Calculated properties

OFR2 predicts that MnRh2WO8 (space group Cmmm) has a net magnetization of 0.26 μB/atom.
PET-OMat-S (machine-learned potential) gives Cd5SSeTe3 (space group Cm) (+1.5% biaxial strain in the (001) plane) a volume of 33.1 A^3/atom.
PET-MAD-S 1.6 (machine-learned potential) gives Pd3Al (space group I4/mmm) a bulk modulus B of 156 GPa.
DFT-HSE06 gives Ti5Co6Cu (space group Immm) (+1.5% uniaxial strain along [001]) an average DOS within approximately ±0.4 eV of the Fermi level of 0.399 states/eV per atom, a total energy per atom referenced to zero strain of 2.025 meV atom⁻¹ and an applied uniaxial stress (σ > 0 for tension) of 3.463 GPa.
PET-OMat-S (machine-learned potential) predicts that Rh2Ni (space group P-3m1) (remark: without LO-TO splitting) has a top zone-centre optical mode of 252 cm-1.
DFT-PBEsol gives Co2Ru4Ni6Cu3 (space group C2/m) (-2.25% uniaxial strain along [010]) a unit cell dimension a of 4.457 angstrom, a b of 7.495 angstrom, a c-axis length of 10.19 angstrom, a mass density of 10.39 g/cm³, a mean nearest-neighbour (NN) spacing of 2.482 angstrom and a minimum distance from Co to its nearest neighbors of 2.498 angstrom.
DFT-r2SCAN predicts that Sc2TaNbO8 (space group Pnc2) has a longest O–neighbour distance in the first coordination sphere of 2.170 angstrom.
HSEsol predicts that Fe2Si8As3P5 (space group P1) (P1 order with 53% unlike pairs) has a theoretical Eg (direct) of 1.970 eV.
SevenNet-l3i5+D3(BJ) (machine-learned potential) gives In4GaP5 (space group I-4) a formation energy of -0.22 eV per atom.
rVV10 gives AlB2N3 (space group P63/m) a formation energy of -1.11 eV per atom.
PBEsol+DMFT gives Mn5Al6 (space group Immm) a maximum PM-phase persistent d-shell moment of 2.521 Bohr magnetons and a largest equal-time local magnetic moment of any d shell of 2.916 Bohr magnetons.
DFT-r2SCAN gives Cu3Bi3Te5Se (space group Cm) an electron effective mass m* of 0.09 m0.
GAM predicts that NaGaGeSe4 (space group I-4) (remark: doubtful) has a hole effective mass (harmonic mean over directions) of 1.555 m0.
BEEF-vdW gives Hf5Ti3W6 (space group Pm) (remark: doubtful: it includes the strain energy of another functional's geometry) a formation energy of 0.11 eV per atom.
rev-vdW-DF2 predicts that 1T-vanadium disulfide (-1% biaxial strain in the (10-10) plane) has an average DOS within approximately ±0.2 eV of the Fermi level of 0.712 states/eV per atom, a mean Fermi velocity ⟨vF⟩ of 3.246 10⁵ m/s, a total energy per atom referenced to zero strain of 1.524 meV atom⁻¹ and a mean in-plane stress (negative in compression) of -1.346 GPa.
Stillinger-Weber (force field) predicts that Cd2HgTe3 (space group P3m1) has a single-crystal elastic constant C44 of 16.25 GPa, a ν_VRH of 0.315, a longitudinal wave speed cL in a polycrystal of 3.173 km/s, a polycrystalline shear wave velocity of 1.650 km/s and a Debye characteristic temperature from elastic data of 169.9 K.